Simulation summary

When PdRb2Se16 [P-4b2] is calculated with r2SCAN+rVV10 shifted to the HSE06 gap, the refractive index at 589 nm (across c) is 3.80 and the refractive index at 589 nm (along c) is 3.74.
We ran r2SCAN shifted to the HSE06 gap on AlPt3RbO8 [Cm] and found that its refractive index at 589 nm (at 4° from c) is 2.37, its refractive index at 589 nm (nearly perpendicular to the bc plane) is 2.56 and its refractive index at 589 nm (along b) is 2.58.
When AcMgPuO6 [P312] is calculated with r2SCAN shifted to the HSE06 gap, the refractive index at 589 nm (across c) is 2.26 and the refractive index at 589 nm (along c) is 2.22.
We ran r2SCAN+U shifted to the HSE06 gap on VCaLiF6 [P312] and found that its refractive index at 589 nm (across c) is 1.48 and its refractive index at 589 nm (along c) is 1.47.
We ran r2SCAN+U shifted to the HSE06 gap on MoSc2Na3O6 [C2/m] and found that its refractive index at 589 nm (perpendicular to the ab plane) is 1.93, its refractive index at 589 nm (along a) is 2.09 and its refractive index at 589 nm (along b) is 2.09.
When Bi2Sr2RbCs [P4mm] is calculated with r2SCAN+rVV10 shifted to the HSE06 gap, the refractive index at 589 nm (across c) is 3.22 and the refractive index at 589 nm (along c) is 3.46.
When GdLiTe2 [R-3m] is calculated with r2SCAN+rVV10 shifted to the HSE06 gap, the refractive index at 589 nm (across c) is 3.39 and the refractive index at 589 nm (along c) is 3.11.
We ran r2SCAN+rVV10 shifted to the HSE06 gap on Ce2LaCs3Te6 [C2/m] and found that its refractive index at 589 nm (perpendicular to the ab plane) is 2.27, its refractive index at 589 nm (along a) is 2.39 and its refractive index at 589 nm (along b) is 2.39.
We ran r2SCAN+rVV10 shifted to the HSE06 gap on C2H4CuN8O2 [P-1] and found that its refractive index at 589 nm (at 45° from a) is 1.53, its refractive index at 589 nm (at 43° from b) is 1.80 and its refractive index at 589 nm (at 38° from c) is 1.88.
We ran r2SCAN+rVV10 shifted to the HSE06 gap on PdRb2ICl3 [Amm2] and found that its refractive index at 589 nm (along a) is 1.68, its refractive index at 589 nm (along b) is 1.94 and its refractive index at 589 nm (along c) is 2.05.
We ran r2SCAN+rVV10 shifted to the HSE06 gap on C13H13FN2O3 [P-1] and found that its refractive index at 589 nm (at 22° from a) is 1.51, its refractive index at 589 nm (at 52° from b) is 1.81 and its refractive index at 589 nm (at 44° from b) is 2.27.
When Hf3Cd3AgF20 [P6_3/m] is calculated with r2SCAN shifted to the HSE06 gap, the refractive index at 589 nm (across c) is 1.52 and the refractive index at 589 nm (along c) is 2.14.